DFT results

B1 Pd3 (space group P6322, no. 182); DFT (r2SCAN); 450 nm reflectance 51 %; 550 nm reflectance 57 %; 633 nm reflectance 60 %; 650 nm reflectance 61 %